DFT results

Task: estimate the LDA result for a neutral Ti vacancy in Zr3Ti3Ge2Si (P31m) (27-atom cell).
Answer: DOS within ~0.4 eV of E_F 0.884 states/eV per atom

Task: estimate the r²SCAN result for Ni2B (I4/mmm, No. 139).
Answer: DOS within ~0.4 eV of E_F 0.397 states/eV per atom